formula & case & method & remark & number of electrons donated to the metal gate by the defect, Bader partitioning & d(La–O), shortest bond of the La atom [Å] & qB(La), the net Bader charge [e] \\
\hline
La on Hf's site in a stack of amorphous HfO2 and amorphous SiO2 between TiN(001) electrodes with 1.7 more O per nm² & 2.9 Å from the electrode's outer plane at interface 1 (with the amorphous HfO2), at a site bonded to 1 N + 6 O, 8.6×10¹³ per cm² & r2SCAN & one site in one model & -0.48 & 2.19 & 2.09 \\